DFT results

At the DFT-r2SCAN level, Be2ZnNa2O4 [Cm] shows a ρ of 2.92 g/cm3, an energy relative to the most stable decomposition products of 145 meV/atom and a cohesive energy E_c of 4.55 eV atom⁻¹. At the DFT-r2SCAN level, BeB2CN4 [I-42m] shows a ρ of 3.43 g/cm3, an energy relative to the most stable decomposition products of 98 meV/atom and a cohesive energy E_c of 6.26 eV atom⁻¹. According to DFT-r2SCAN, TaZr2Co2N5 [P1] has a ρ of 7.85 g/cm3, an energy relative to the most stable decomposition products of 142 meV/atom, a cohesive energy E_c of 6.32 eV atom⁻¹ and a density of states at the Fermi level of 0.15 per eV per atom. According to r2SCAN+U, V4NaO8 [Cm] has a ρ of 4.07 g/cm3 and an energy relative to the most stable decomposition products of 47 meV/atom.